{"formula": "amorphous oxide with a metal composition of In:Ga:Zn = 10:1:1", "case": "In atom (bonded to 5 O; 3.08 Å from the defect) at an O vacancy (charge 0; the missing O was bonded to 3 In; nearest metals In at 1.7 Å, In at 2.1 Å, In at 2.1 Å, In at 3.1 Å and In at 3.6 Å)", "xc": "DFT-r2SCAN", "remark": "such values missed their lab check, which had only other elements; a learned potential made the glass; the sign means little, as η is near 1", "quadrupole coupling C_Q of ¹¹⁵In [MHz]": -191, "field-gradient asymmetry η": 0.97}
{"formula": "the gas-phase ligand exchange Rh(CH2CHCH2)3 + SiCl4 → Rh(CH2CHCH2)2Cl + SiCl3CH2CHCH2", "xc": "ωB97X-D3(BJ)", "reaction entropy at 298 K and 1 bar [J/(mol K)]": 55.4, "zero-point contribution to the reaction enthalpy [kJ/mol]": -2.9}
{"formula": "NH3 adsorbed on Mo(110), with half a layer of O in threefold hollows (2×1)", "case": "coverage 0.89 per nm², intact", "xc": "RPBE", "remark": "not checked against measurements", "adsorption energy (negative if bound) [eV]": -0.57}
{"formula": "amorphous HfO2 with 6.7 OH per 100 Å² of surface", "case": "reaction O-[C4H12NSi]* + HfCp2Cl2 → O-Hf(C5H5)2Cl* + [C4H12NSi]Cl (HfCp2Cl2 = dichlorobis(cyclopentadienyl)hafnium) at a full inhibitor layer of bis(dimethylamino)dimethylsilane (bound by SiMe2(NMe2)2 + H* → SiC4H12N* + C2H7N; 1.7 per nm²), 1.19 nm² cell", "xc": "ωB97M-V//r²SCAN+rVV10", "remark": "not checked against measurements; from a constrained structure, not a true saddle; one patch of a glass that a learned potential made", "transition-state energy (relative to the separated reactants) [eV]": 2.95, "activation barrier (from the adsorbed state) [eV]": 3.74}
{"formula": "zinc monoselenide", "case": "As_{Zn} defect", "xc": "DFT-HSE06", "lowest stable charge [e]": -1}
{"formula": "Ga2O3 with an amorphous structure", "case": "O atom (bonded to 3 Ga; 2.20 Å from the defect) at an O vacancy holding two H (charge +2; as one H on metal and a hydroxyl; the missing O was bonded to 4 Ga; nearest metals Ga at 1.8 Å, Ga at 2.1 Å, Ga at 2.2 Å, Ga at 2.4 Å and Ga at 3.3 Å)", "xc": "HSE06 on r²SCAN geometries", "remark": "such values missed their lab check; a learned potential made the glass", "quadrupole coupling C_Q of ¹⁷O [MHz]": 5.05}
{"formula": "gas-phase oxidative addition Ir(EtCp) + H2 → IrH2(EtCp)", "xc": "PBE0-D3(BJ) on a saddle from the learned potential OrbMol-v2", "remark": "not checked against measurements; DFT didn't confirm this saddle; strong spin-orbit coupling is left out", "transition-state electronic energy relative to the separated reactants (triplet path) [kJ/mol]": 5.9}
{"formula": "elementary step cyclo[CCCH2CHCHCHCH2CH]* → cyclo[CCCH2CHCHCCH2CH]* + H* on the Rh(111) surface", "xc": "harmonic transition-state theory on rev-vdW-DF2", "remark": "this method missed its lab check on barriers", "log10 of the forward rate constant in s⁻¹ (200 °C)": 8.2, "log10 of the forward rate constant in s⁻¹ (300 °C)": 9.0, "log10 of the forward rate constant in s⁻¹ (400 °C)": 9.6, "log10 of the backward rate constant in s⁻¹ (300 °C, per site at unit coverages)": 7.2}
{"formula": "transition state of the gas-phase protolysis IrCp(CO)2 + CH3OH → Ir(CH3O)(CO)2 + CpH", "case": "singlet path", "xc": "ωB97X-D3(BJ)", "Ir-C distance (breaking bond) [Å]": 2.36, "Ir-C Mayer bond order (breaking bond)": 0.69, "H-O distance (breaking bond) [Å]": 1.37, "H-O Mayer bond order (breaking bond)": 0.26, "Ir-O distance (forming bond) [Å]": 2.04, "Ir-O Mayer bond order (forming bond)": 0.50}
{"formula": "bare Ru(0001) surface", "case": "reaction Ta(NMe2)5 → C10H29N5Ta* + H* (by C-H scission; Ta(NMe2)5 = pentakis(dimethylamido)tantalum) at a full inhibitor layer of (dimethylamino)trimethylsilane (bound by SiMe3(NMe2) → SiC5H14N* + ½ H2; 1.9 per nm²), 1.57 nm² cell, gas at 10 Pa", "xc": "transition-state theory on rev-vdW-DF2//r²SCAN+rVV10", "remark": "not checked against measurements; an unconfirmed saddle; the inhibitors move aside, over an unknown barrier; with estimated vibrations", "Arrhenius activation energy of the reaction from the adsorbed state (250 °C) [eV]": 0.60, "log10 of the rate constant of the reaction from the adsorbed state in s⁻¹ (250 °C)": 3.8, "log10 of the reaction probability per collision (250 °C)": -12.7}
{"formula": "Os2Al3", "sg": "I4/mmm", "case": "Al vacancy, site of multiplicity 2 and symmetry 4/mmm", "xc": "r²SCAN + dilute-defect thermodynamics with r²SCAN vibrations", "remark": "this method missed its lab check on diffusion in compounds; uses lower magnetic states in which it wasn't relaxed", "log10 of the equilibrium concentration per lattice site at 400 °C (stoichiometric crystal)": -28.9, "log10 of the equilibrium concentration per lattice site at 400 °C (0.2 at.% excess Al)": -32.2, "log10 of the equilibrium concentration per lattice site at 400 °C (0.2 at.% excess Os)": -25.7}
{"formula": "Ir(111)-(2×2) with 0.25 ML of O in fcc sites", "case": "C atom (in C10H9Ru; bonded to H, 2 C and Ru; one of 9 alike) of the adsorbed product of the step RuCp2 → C10H9Ru* + H* (RuCp2 dissociates at a C-H bond of a ring), coverage 0.98 per nm²", "xc": "PBEsol ΔSCF on r²SCAN+rVV10 geometries", "remark": "its lab check passed, but had no case like this; the product may have lower forms", "core-level C 1s binding energy (from the Fermi level, calibrated to one measured line) [eV]": 284.46}